Simulation summary

WC gives the O_N defect (site 4 of 4) in Ga5AlN6 (R3, #146) (8.33% O substitution) a computed largest Eg near the Fermi energy of 1.589 eV and a computed electronic gap between occupied and empty levels of 0.000 eV.
HSEsol gives a neutral Pb vacancy (6-fold site) in Pb3ZrTi2O9 (Pm) (30-atom cell) (remark: doubtful) a computed largest Eg near the Fermi energy of 1.698 eV.
PBE predicts that a neutral S vacancy in antifluorite Rb2S (Fm-3m) (24-atom cell) has a computed largest Eg near the Fermi energy of 1.285 eV and a computed electronic gap between occupied and empty levels of 0.604 eV.
HSE06@PBE gives ordered Mg0.4Zn0.6Se0.2Te0.8 (Cm, #8) a computed largest Eg near the Fermi energy of 1.334 eV and a computed electronic gap between occupied and empty levels of 1.334 eV.
PBEsol+U gives ordered PbHf0.2Ti0.8O3 (Cm, #8) a computed largest Eg near the Fermi energy of 2.377 eV and a computed electronic gap between occupied and empty levels of 2.377 eV.
r2SCAN gives Zn substituting for Ag in Ba2AgSb (Fm-3m) (1 in 8) a computed largest Eg near the Fermi energy of 0.449 eV and a computed electronic gap between occupied and empty levels of 0.000 eV.
revPBE gives a substitutional vanadium impurity at the germanium site in SrTiGeO5 (P21/c, #14) (sublattice concentration 1/4) a computed largest Eg near the Fermi energy of 2.750 eV and a computed electronic gap between occupied and empty levels of 0.000 eV.
r2SCAN predicts that the Bi_Ge defect (site 1 of 3) in ordered Sn0.5Ge1.5SiN4 (Pm, #6) (sublattice concentration 1/6) has a computed largest Eg near the Fermi energy of 0.909 eV and a computed electronic gap between occupied and empty levels of 0.000 eV.
mBJ gives rutile (TiO2) a computed largest Eg near the Fermi energy of 2.716 eV and a computed electronic gap between occupied and empty levels of 2.716 eV. Measurements on TiO2 (P42/mnm) find a band gap of 3.0 eV (rutile, direct).
PBEsol predicts that the V_Al⁰ defect (site 2 of 2) in ordered In0.5Ga0.5AlO3 (R3, #146) (cell size N_atoms = 40) has a computed largest Eg near the Fermi energy of 2.791 eV and a computed electronic gap between occupied and empty levels of 0.000 eV.
vdW-DF2 gives the V_P⁰ defect in marcasite RuP2 (cell size N_atoms = 24) a computed largest Eg near the Fermi energy of 0.207 eV and a computed electronic gap between occupied and empty levels of 0.000 eV. Experimentally, undoped RuP2 (Pnnm) has an optical gap of 1.0 eV (ceramic, 298 K, approximate, sintered, diffuse reflectance).
rev-vdW-DF2 predicts that InGa2Se3 (P3m1, #156) has a computed largest Eg near the Fermi energy of 0.390 eV and a computed electronic gap between occupied and empty levels of 0.390 eV.
SCAN gives ordered Ga0.75Al0.25P0.75As0.25 (P3m1, #156) a computed largest Eg near the Fermi energy of 1.456 eV and a computed electronic gap between occupied and empty levels of 1.456 eV.
r2SCAN predicts that the Bi_S defect (site 1 of 6) in ordered W0.25Mo0.75S1.5Se0.5 (Pm, #6) (8.33% Bi substitution) (remark: doubtful: the moment doesn't fit the electron count, so bands are partly filled on this k-mesh) has a computed largest Eg near the Fermi energy of 0.688 eV and a computed electronic gap between occupied and empty levels of 0.000 eV.
HSE06 gives the As_In⁰ defect (site 3 of 3) in In3Al3PAs5 (P3m1, #156) (cell size N_atoms = 36) a computed largest Eg near the Fermi energy of 1.040 eV and a computed electronic gap between occupied and empty levels of 1.040 eV.
PBEsol predicts that the V_O⁰ defect (next to 3 Cd and 1 Mg) in ordered Mg0.25Cd0.5Zn0.25O (Pm, #6) (cell size N_atoms = 32) has a computed largest Eg near the Fermi energy of 1.385 eV and a computed electronic gap between occupied and empty levels of 1.385 eV.